First-principles data

crystal & system & theory & remark & log10 of the diffusivity's Arrhenius prefactor in cm²/s (charge +1, 100 to 400 °C) \\
\hline
H interstitial in amorphous In-Ga-O (In:Ga = 1:1) & model 2 (180 atoms/cell) & HSE06 + transition-state theory with r²SCAN prefactors & a learned potential made the glass; the activation energy is too high, to judge by measurements & -1.3 \\
interstitial hydrogen in low-density amorphous InGaZnO$_4$ (5.24 g/cm³) & model 2 (168 atoms/cell) & DD-PBE0 + transition-state theory with r²SCAN prefactors & a learned potential made the glass; the activation energy is too high, to judge by measurements & -2.4 \\